Task: estimate the r2SCAN+rVV10 result for TiO2(112) (I41/amd)/orthorhombic Sr2Sn(001).
Answer: work of separation 1.21 J/m², shortest distance across 2.38 Å and interface dipole 2.39 eV

Task: estimate the r2SCAN+rVV10 result for tetragonal Fe2B(001)/orthorhombic ZnSiN2(010) (remark: this method failed a lab check: work of separation).
Answer: work of separation 3.17 J/m²

Task: estimate the r2SCAN+rVV10 result for trigonal CaMg2Bi2(0001)/rhombohedral CuAlO2(01-12).
Answer: work of separation 0.74 J/m², shortest distance across 2.08 Å and interface dipole 0.31 eV

Q: What does r2SCAN+rVV10 give for cubic CsF(100)/chalcopyrite MgGeP2(001)?
A: The work of separation is 0.75 J/m², the shortest distance across is 1.91 Å and the interface dipole is -3.11 eV.

Task: estimate the r2SCAN+rVV10 result for α-Pt2Si(112)/tetragonal InGaSb2(100) [zincblende (110)] (remark: this method failed a lab check: work of separation).
Answer: work of separation 1.61 J/m²

Task: estimate the r2SCAN+rVV10 result for cubic GaSb(110)/cubic Y2O3(110).
Answer: work of separation 0.55 J/m², shortest distance across 1.88 Å and interface dipole 1.38 eV

Task: estimate the r2SCAN+rVV10 result for fcc Al(111)/tetragonal Zr3GeO8(101) (remark: this method failed a lab check: work of separation).
Answer: work of separation 1.45 J/m²

Q: What does r2SCAN+rVV10 give for Rh(111) on ZrO2(111) (baddeleyite structure) (remark: this method failed a lab check: a work of adhesion's change between two substrates)?
A: The work of separation is 1.47 J/m², the work of adhesion (at most twice the metal's surface energy) is 1.47 J/m² and the contact angle is 117 degrees.